Computed values

[LDA] tetragonal polymorph of HfO2 (P42/nmc) with 3.12% of its cation sites taken by Ca and 3.12% by W, σ = 0, single SQS configuration, Hf30CaWO64 (remark: not checked against measurements; the tetragonal cell is distorted, and is tetragonal only on average): average high-frequency dielectric constant ε∞ = 5.24
[r2SCAN+rVV10] amorphous phase of CaMgSi2O6, one Ar atom, at rest in the deepest energy well of a single cell, centered 2.84 Å from the closest atom of the undisturbed matrix, with a closest contact of 2.93 Å between Ar and O (remark: a learned potential made the glass): q_Bader(Ar) = -0.02 e, maximum host-atom displacement = 0.11 Å, deformation energy of the glass = 0.02 eV
[transition-state theory on RPBE with PBEsol's prefactor] lone Rh adatom at a square-microfaceted A step on Pt(111) (remark: the same calculation in r2SCAN+rVV10 missed its lab check on barriers; functionals disagree on its spin): hop frequency per pathway on the terrace at 25 °C = 1.4e+09 s⁻¹, hop frequency per pathway on the terrace at 100 °C = 6.3e+09 s⁻¹, hop frequency per pathway on the terrace at 250 °C = 3.5e+10 s⁻¹, hop frequency per pathway on the terrace at 400 °C = 9e+10 s⁻¹
[rev-vdW-DF2] OH/H-terminated AlN(10-10) (one OH on each surface Al, one H on each surface N), band of the bend of OH bonded to Al (the lower in wavenumber of 2 such; one mode per cell) at the reacting site after the step O-H* + MoO2Cl2 → O-MoO2Cl* + HCl, cell area 0.9 nm² (remark: not checked against measurements; the product may have lower forms): absolute IR intensity A per cell (E-field perpendicular to the surface) = 11 km/mol
[r2SCAN] amorphous Si4O5N2 with one added Ti atom, q = +2, ensemble mean over amorphous models, lowest-energy site in each (remark: a learned potential made the glass; charge or spin leaves the guest in some cells): q_Bader(Ti) = 1.70 e, total spin magnetic moment = 2 μ_B
[harmonic transition-state theory on RPBE//rev-vdW-DF2] elementary step HCHO* → CH2* + O* on Br-covered Mo(110) with 6.2 preadsorbed Br atoms per nm², surface cell area 1.12 nm²: log10 of the forward rate constant in s⁻¹ at 200 °C = 9.6, log10 of the forward rate constant in s⁻¹ at 300 °C = 10.3, log10 of the forward rate constant in s⁻¹ at 400 °C = 10.8, log10 kb (s⁻¹ per site, unit coverages) at 300 °C = -6.5
[r2SCAN ΔSCF on r2SCAN+rVV10 geometries] Si0.5Ge0.5(100)-p(2×2) (clean, asymmetric-dimer model), Cl atom (in Cl3Ti; bonded to Ti, and to Si of the surface; one of 2 alike) of reacted TiCl4 (split into Cl3Ti (on Ge and Si) and Cl (on Si)), 0.82 nm⁻² coverage (remark: not checked against measurements; one random arrangement of the alloy; other products may be lower): Cl 2p3/2 core-electron binding energy shift (ΔCEBE) relative to Cl bound to Ti in an isolated TiCl4 molecule = -1.43 eV, initial-state contribution to the Cl 2p3/2 core-level shift relative to Cl bonded to Ti in gas-phase TiCl4 = 0.59 eV, final-state effect on the Cl 2p3/2 core-electron binding energy shift from Cl bonded to Ti in gaseous TiCl4 = -2.02 eV
[RPBE ΔSCF on r2SCAN+rVV10 geometries] clean Ru(0001) surface, N atom (bonded to C and W, and to Ru of the surface) of intact adsorbed W(NtBu)2(NMe2)2, 0.63 nm⁻² coverage (remark: not checked against measurements; partly dissociated, with a bond stretched by over 18%; at best metastable, as a reacted form is lower): core-level N 1s binding-energy shift (relative to N bonded to C and W in gaseous W(NtBu)2(NMe2)2, after adding the adsorbate-free surface's work function) = 0.03 eV